Calculated properties

compound, case, method, remark, result
(10-10)-oriented AlN whose outermost Al atoms each carry one NH2 and whose outermost N atoms each carry one H, "Zr atom (in C9H17N2Zr; bonded to 2 N and 5 C, and to 2 N of the surface) of the adsorbed product of the step N-H* + ZrCp(NMe2)3 → N-Zr(C5H5)(NMe2)2* + HNMe2, coverage 1.08 per nm²", HSE06 ΔSCF on r2SCAN+rVV10 geometries, "its lab check passed, but had no case like this; its calibration, in a metal, may not carry over; the product may have lower forms; less sure for a transition metal in a compound", "core-level Zr 3d5/2 binding energy (from the vacuum level of the adsorbate-free surface, calibrated to one measured line) 184.32 eV"
pristine (-111) facet of m-ZrO2, "surface Zr atom (bonded to 6 O, and to F of the adsorbate; 1.2 Å below the adsorbate-free surface's top heavy atom) beside intact adsorbed SF6, coverage 0.75 per nm²", r2SCAN ΔSCF on r2SCAN+rVV10 geometries, "its lab check passed, but had no case like this; its calibration, in a metal, may not carry over; less sure for a transition metal in a compound", "core-level Zr 3d5/2 binding energy (from the vacuum level of the adsorbate-free surface, calibrated to one measured line) 186.92 eV"
clean (100)-oriented TiN surface, "Zr atom (in C9H24N3Zr; bonded to 3 N, and to N of the surface) of the adsorbed product of the step Zr(NEtMe)4 → Zr(NEtMe)3* + NEtMe*, coverage 0.86 per nm²", RPBE ΔSCF on r2SCAN+rVV10 geometries, "its lab check passed, but had no case like this; its calibration, in a metal, may not carry over; the product may have lower forms; less sure for a transition metal in a compound", "core-level Zr 3d5/2 binding energy (from the Fermi level, calibrated to one measured line) 180.04 eV"